When MgZn3Ge4As8 [P1] is calculated with HSE06, the calculated Eg (direct) is 1.075 eV.

When Au3Ag [Pmm2] (3 GPa) is calculated with r²SCAN-L, the atomic volume is 17.6 Å^3/atom.

We ran r2SCAN on MnCoNiMg [F-43m] and found that its crystallographic density Dx is 6.479 g/cm^3, its mean NN distance is 2.540 Å, its lattice parameter a is 5.866 Å and its avg. NN distance at the Mg site (8 neighbors) is 2.540 Å.

We ran rev-vdW-DF2 on CaSn2S3 [I4/mmm] and found that its calculated energy band gap is 0.43 eV.

When Ru3GeSi2 [P4/mmm] is calculated with LDA, the DOS within ~0.2 eV of EF is 0.155 states/eV per atom.

We ran TASK on Hg3Zn4S7 [I-4m2] and found that its calculated Eg (direct) is 1.807 eV.

We ran HISS+SOC on BeGaAlTe4 [I-4] ((001) biaxial strain, ε = -0.8%) and found that its calculated energy band gap is 1.63 eV.

When Sc3Bi2Se [C2/m] is calculated with LDA, the DOS within ~0.4 eV of EF is 0.418 states/eV per atom.